Simulation summary

According to r2SCAN+U, BiFePtO6 [P-31c] has a cell volume per atom of 11.7 Å³ per atom.
At the HSE06 level, barium calcium cobalt nitride (BaCaCoN₂) [C2/m] shows a high-frequency dielectric constant of 6.64, a real part of the refractive index of 2.58, a birefringence of 0.551, a sub-bandgap reflectance of 0.194 and an αe of 14.9 Å³ per formula unit.
At the HSE06 + SOC level, barium copper scandium sulfide (BaCuScS₃) [Cmcm] shows an intrinsic electrical conductivity divided by the relaxation time at 900 K of 8.9e-05 ×10¹⁸ per Ω m s.
At the r2SCAN level, BaBiO(AsO₄) [P1̄] shows a constant-volume specific heat (Cv, 298 K) of 0.314 kJ/(kg K).